{"compound": "AlCo2Zr2(010) slab", "space_group": "Immm", "system": "10.4 Å film", "method": "r2SCAN+rVV10", "E_vac − E_F [eV]": 4.3}
{"compound": "NiPd2", "space_group": "C2/m", "system": "Au-on-Pd substitution (12-fold site), 1 in 24", "method": "r²SCAN", "energy of substitution [eV]": 0.0}